Simulation summary

Within PBE0-D3(BJ)/SMD//B3LYP-D4, the aqueous cleavage of the Si-O bond of Si(OPO(OH)2)(OSiH3)2-OSiH3 (a cluster model of SiO2) by OH⁻ (3 further explicit waters, etchant at 1 mol/L, associative path) (remark: this method missed its lab check) is found to have a ΔG‡(25 °C, largest rise from reactants or any earlier minimum) of 43.7 kJ/mol and a log₁₀(k_TST/s⁻¹) per bond (25 °C, [etchant] = 1 M) of 5.1.
Within LC-ωPBE-D3(BJ)/SMD//B3LYP-D4, the aqueous Ge(SiH3)2(OH)-SiH3 + F⁻ reaction (Ge–Si cleavage, SiGe cluster model) (3 further explicit waters, etchant at 1 mol/L, an alternative to the lowest path found, direct path with no adduct) (remark: this method missed its lab check; rough, as a constrained structure stands in for a saddle; ωB97M-V's barriers for Ge and SiGe are far above those from measured etch rates) is found to have a ΔG‡(25 °C, largest rise from reactants or any earlier minimum) of 166.0 kJ/mol.